compound, symmetry, system, functional, workfunction [eV]
Sc4Co2Cu, R-3m, "(0001) surface, 7.0 Å film", r2SCAN, 2.84